Computed values

| formula | space group | case | functional | result |
|---|---|---|---|---|
| CoNi3Sb4 | Pmma | (001) facet, slab: large | r2SCAN | r²SCAN ΔE_ads(H) -0.31 eV; r²SCAN ΔE_ads(S) -0.60 eV; hydrogen adsorption energy minus sulfur adsorption energy with the r2SCAN meta-GGA functional 0.29 eV |
| Ni8Zn3Ga3Sn10 | R3m | - | r2SCAN | r²SCAN ΔE_ads(H) -0.15 eV; r2SCAN-calculated adsorption energy E_ads for CO -1.55 eV; r²SCAN adsorption energy difference ΔE_H − ΔE_CO 1.39 eV |
| As8P6Pt4Rh3 | P21/c | (100) facet | r2SCAN | r²SCAN ΔE_ads(H) -0.37 eV; r²SCAN ΔE_ads(S) -0.27 eV; hydrogen adsorption energy minus sulfur adsorption energy with the r2SCAN meta-GGA functional -0.10 eV |
| Bi2MgZr3 | P4/nmm | (001) facet, slab: large | r2SCAN | r²SCAN ΔE_ads(H) 0.55 eV |
| Ca3Pb13Pd4 | Pm-3n | (100) facet, slab: large | r2SCAN | r²SCAN ΔE_ads(H) -0.08 eV |
| Cu7Si2 | Cmcm | (001) facet, slab: large | r2SCAN | r²SCAN ΔE_ads(H) 0.26 eV |
| BMn2 | P-1 | (001) facet, slab: large | r2SCAN | r²SCAN ΔE_ads(H) -0.31 eV; r²SCAN ΔE_ads(Cl) -1.41 eV; hydrogen adsorption energy minus chlorine adsorption energy with the r2SCAN meta-GGA functional 1.10 eV |
| Ni6SbSn | Pmmn | (001) facet, slab: large | r2SCAN | r²SCAN ΔE_ads(H) -0.64 eV; r²SCAN ΔE_ads(Cl) -0.80 eV; hydrogen adsorption energy minus chlorine adsorption energy with the r2SCAN meta-GGA functional 0.16 eV |
| Nb2Ni5Cu | Pmm2 | (100) surface, slab: large | r2SCAN | r²SCAN ΔE_ads(H) -0.86 eV; r²SCAN ΔE_ads(N) -1.08 eV; hydrogen adsorption energy minus nitrogen adsorption energy with the r2SCAN meta-GGA functional 0.22 eV |
| Cu3Ga | I4/mmm | (112) facet, slab: large | r2SCAN | r²SCAN ΔE_ads(H) -0.43 eV; r²SCAN ΔE_ads(S) -1.19 eV; hydrogen adsorption energy minus sulfur adsorption energy with the r2SCAN meta-GGA functional 0.76 eV |
| OTi3Zn2 | P4132 | (221) facet | r2SCAN | r²SCAN ΔE_ads(H) -1.36 eV |
| Hg3Nb2Re4Ti4V2 | Cmmm | (010) facet, slab: large | r2SCAN | r²SCAN ΔE_ads(H) 0.65 eV |
| D022 Ga3Ta | - | (112) facet, slab: large | r2SCAN | r²SCAN ΔE_ads(H) -0.48 eV |
| Ir15O2 | P-3 | (0001) facet, slab: large | r2SCAN | r²SCAN ΔE_ads(H) -0.33 eV; r2SCAN-calculated adsorption energy E_ads for CH3 0.82 eV; r²SCAN adsorption energy difference ΔE_H − ΔE_CH3 -1.15 eV |
| N2ScTi | R-3m | (10-14) facet | r2SCAN | r²SCAN ΔE_ads(H) 0.42 eV; r²SCAN ΔE_ads(S) -0.37 eV; hydrogen adsorption energy minus sulfur adsorption energy with the r2SCAN meta-GGA functional 0.79 eV |
| BeCuTe2 | P-4m2 | (100) facet | r2SCAN | r²SCAN ΔE_ads(H) 0.01 eV; r2SCAN-calculated adsorption energy E_ads for CO -0.82 eV; r²SCAN adsorption energy difference ΔE_H − ΔE_CO 0.83 eV |
| Hf2GeSi | Pmma | (001) surface, slab: large | r2SCAN | r²SCAN ΔE_ads(H) 0.25 eV |
| BCU | I41/amd | (001) facet | r2SCAN | r²SCAN ΔE_ads(H) -0.39 eV |
| La12Ni16Sb3Sn29Sr4 | Cmm2 | (001) facet, slab: large | r2SCAN | r²SCAN ΔE_ads(H) -0.20 eV; r2SCAN-calculated adsorption energy E_ads for CO -0.47 eV; r²SCAN adsorption energy difference ΔE_H − ΔE_CO 0.27 eV |
| AgCu2Se2 | P-421m | (001) facet, slab: large | r2SCAN | r²SCAN ΔE_ads(H) 0.14 eV; r2SCAN-calculated adsorption energy E_ads for CO -0.74 eV; r²SCAN adsorption energy difference ΔE_H − ΔE_CO 0.88 eV |
| Cu3Sn4 | C2/m | (100) facet, slab: large | r2SCAN | r²SCAN ΔE_ads(H) 0.48 eV; r2SCAN-calculated adsorption energy E_ads for CO -0.04 eV; r²SCAN adsorption energy difference ΔE_H − ΔE_CO 0.52 eV |
| Cu3Ga4Ge2Ni8Sn2 | Pm | - | r2SCAN | r²SCAN ΔE_ads(H) -0.84 eV |
| Ag30Cu4Te3I32 | P2 | (001) surface, slab: large | r2SCAN | r²SCAN ΔE_ads(H) 0.73 eV; r2SCAN-calculated adsorption energy E_ads for CO -0.77 eV; r²SCAN adsorption energy difference ΔE_H − ΔE_CO 1.50 eV |
| As2Co3Ge | Pnma | (031) facet | r2SCAN | r²SCAN ΔE_ads(H) -0.31 eV; r²SCAN ΔE_ads(S) -1.17 eV; hydrogen adsorption energy minus sulfur adsorption energy with the r2SCAN meta-GGA functional 0.86 eV |
| NiPtSi | P-62m | (11-21) surface, slab: large | r2SCAN | r²SCAN ΔE_ads(H) -0.67 eV; r²SCAN ΔE_ads(S) -1.66 eV; hydrogen adsorption energy minus sulfur adsorption energy with the r2SCAN meta-GGA functional 0.99 eV |
| BPd6 | C2 | (11-1) facet, slab: large | r2SCAN | r²SCAN ΔE_ads(H) -0.71 eV; r²SCAN ΔE_ads(O) 1.03 eV; hydrogen adsorption energy minus oxygen adsorption energy with the r2SCAN meta-GGA functional -1.73 eV |
| Cu2Pt7Zn11 | P4/mmm | (115) facet, slab: large | r2SCAN | r²SCAN ΔE_ads(H) -0.47 eV; r2SCAN-calculated adsorption energy E_ads for CH3 0.62 eV; r²SCAN adsorption energy difference ΔE_H − ΔE_CH3 -1.08 eV |
| Ir9O | P21/m | (001) facet, slab: large | r2SCAN | r²SCAN ΔE_ads(H) -0.36 eV; r2SCAN-calculated adsorption energy E_ads for CH3 0.40 eV; r²SCAN adsorption energy difference ΔE_H − ΔE_CH3 -0.76 eV |
| InPt2Tl | P-6m2 | (10-10) facet, slab: large | r2SCAN | r²SCAN ΔE_ads(H) -0.50 eV; r²SCAN ΔE_ads(S) -0.28 eV; hydrogen adsorption energy minus sulfur adsorption energy with the r2SCAN meta-GGA functional -0.22 eV |
| Ni9Si2As | P-3m1 | (0001) surface, slab: large | r2SCAN | r²SCAN ΔE_ads(H) -1.05 eV; r2SCAN-calculated adsorption energy E_ads for OH -0.43 eV; r²SCAN adsorption energy difference ΔE_H − ΔE_OH -0.62 eV |
| Cr2HfInK2Se8 | C2/m | (100) facet | r2SCAN | r²SCAN ΔE_ads(H) 0.04 eV; r2SCAN-calculated adsorption energy E_ads for OH 0.63 eV; r²SCAN adsorption energy difference ΔE_H − ΔE_OH -0.59 eV |
| As2FeMo | P21/m | (101) facet, slab: large | r2SCAN | r²SCAN ΔE_ads(H) -0.13 eV; r²SCAN ΔE_ads(Cl) -0.96 eV; hydrogen adsorption energy minus chlorine adsorption energy with the r2SCAN meta-GGA functional 0.82 eV |